DFT results

MgCdS2 (Cmmm) by r2SCAN+rVV10 → calculated density 3.36 g/cm^3, formation energy with respect to competing phases 69 meV atom⁻¹, cohesive energy 3.50 eV/atom